{"compound": "Al2GaP2As", "space_group": "P3m1", "method": "PBE+D3(BJ)", "calculated direct band gap [eV]": 1.574}
{"compound": "Al3NO3", "space_group": "R-3m", "method": "PBEsol+U", "calculated direct band gap [eV]": 4.092}
{"compound": "ScN", "space_group": "P63/mmc", "system": "biaxially strained by +1.5% in the (0001) plane", "method": "optB88-vdW", "calculated direct band gap [eV]": 1.214, "observed": "unstrained ScN (rock-salt, Fm-3m): smallest direct gap = 2.1 eV"}
{"compound": "ordered Mg0.75Zn0.25Te", "space_group": "Cmmm", "system": "-1.5% axial strain in the [001] direction", "method": "mBJ", "calculated direct band gap [eV]": 0.870}